SrCaZn4N4 (P-3m1) by DD-RSH-CAM with spin-orbit coupling => calculated band-gap energy 1.96 eV
BaRu2P2 (I4/mmm, No. 139) by DFT (PBE) => V/N 20.1 A^3/atom